Simulation summary

1. GaAl<sub>2</sub>In<sub>2</sub>Sc<sub>2</sub>N<sub>7</sub> (Cm, monoclinic): PBEsol (remark: doubtful: the cell and its end members may not have kept one structure) mixing energy relative to Sc<sub>2</sub>In<sub>2</sub>Ga<sub>3</sub>N<sub>7</sub> and Sc<sub>2</sub>In<sub>2</sub>Al<sub>3</sub>N<sub>7</sub> in the Cm structure 2.018 meV/atom
2. Ga<sub>2</sub>AlIn<sub>2</sub>Sc<sub>2</sub>N<sub>7</sub> (Cm, monoclinic): PET-MAD-S 1.6+D3(BJ) (machine-learned potential) (remark: doubtful: the cell and its end members may not have kept one structure) mixing energy relative to Sc<sub>2</sub>In<sub>2</sub>Ga<sub>3</sub>N<sub>7</sub> and Sc<sub>2</sub>In<sub>2</sub>Al<sub>3</sub>N<sub>7</sub> in the Cm structure 1.906 meV/atom